Computed values

tetragonal AlNb2W (space group #123) | optB88-vdW | density of states within about 0.2 eV of the Fermi level 0.782 states/eV per atom | mean Fermi velocity 2.994 10⁵ m/s
BaCa2Al (space group P4/mmm) | r2SCAN | density of states within about 0.2 eV of the Fermi level 1.048 states/eV per atom | mean Fermi velocity 3.485 10⁵ m/s | Drude plasma energy (mean over directions) 3.749 eV | Drude plasma energy (in the basal plane) 3.877 eV | Drude plasma energy (along c) 3.481 eV | resistivity times mean free path, ρλ (mean over directions) 15.69 10⁻¹⁶ Ω m²
tetragonal ZnBa4 (space group #87) | AM05 | density of states within about 0.2 eV of the Fermi level 1.301 states/eV per atom
tetragonal AgPd5Se (space group #123) | GAM (remark: doubtful) | density of states within about 0.2 eV of the Fermi level 0.517 states/eV per atom
trigonal Zn2YGe2 (space group #164) | PBEsol+SOC | density of states within about 0.2 eV of the Fermi level 0.396 states/eV per atom
tetragonal NiZrSi (space group #129) | LDA | density of states within about 0.2 eV of the Fermi level 0.586 states/eV per atom
tetragonal RhVNb2 (space group #123), under biaxial strain of +3% in the (001) plane | revTPSS | density of states within about 0.2 eV of the Fermi level 0.933 states/eV per atom | mean Fermi velocity 2.993 10⁵ m/s | energy relative to the unstrained cell 26.40 meV/atom | mean in-plane stress, positive in tension 8.899 GPa
trigonal Zn2LuSrSi2 (space group #164) | optB88-vdW | density of states within about 0.2 eV of the Fermi level 0.490 states/eV per atom
YCo2BGe (space group I4mm) | HSE06 | density of states within about 0.2 eV of the Fermi level 0.324 states/eV per atom
rhombohedral ZnGaIrCa (space group #160) | r2SCAN | density of states within about 0.2 eV of the Fermi level 0.510 states/eV per atom | mean Fermi velocity 4.998 10⁵ m/s | Drude plasma energy (mean over directions) 4.701 eV | Drude plasma energy (in the basal plane) 5.601 eV | Drude plasma energy (along c) 1.885 eV | resistivity times mean free path, ρλ (mean over directions) 14.73 10⁻¹⁶ Ω m²
orthorhombic Ga3AlPBi3 (space group #25), lattice fixed to that of Ga3AlPSb3 | r2SCAN | density of states within about 0.2 eV of the Fermi level 0.025 states/eV per atom
cubic MgCa3O (space group #221) | r2SCAN | density of states within about 0.2 eV of the Fermi level 0.517 states/eV per atom | Drude plasma energy (mean over directions) 3.868 eV | resistivity times mean free path, ρλ (mean over directions) 17.50 10⁻¹⁶ Ω m²
CrB-type YGe (space group #63) | WC | density of states within about 0.2 eV of the Fermi level 0.513 states/eV per atom | mean Fermi velocity 4.492 10⁵ m/s
tetragonal AuRu2Ca3 (space group #123) | HSE06 | density of states within about 0.2 eV of the Fermi level 0.330 states/eV per atom | spin polarisation near the Fermi level 18.20 % | largest spin moment on one atom 1.500 μB
orthorhombic Zn2AuLaSi (space group #44), lattice fixed to that of LaAuZn2Ge | rSCAN | density of states within about 0.2 eV of the Fermi level 0.341 states/eV per atom
tetragonal ZrHf2Mg (space group #99) | LDA | density of states within about 0.2 eV of the Fermi level 0.938 states/eV per atom | mean Fermi velocity 2.880 10⁵ m/s